According to DFT-PBE, ordered Hf0.5Ti0.5Si [#47] has a DOS within ~0.2 eV of EF of 0.514 states/eV per atom and an average vF of 4.356 10⁵ m/s.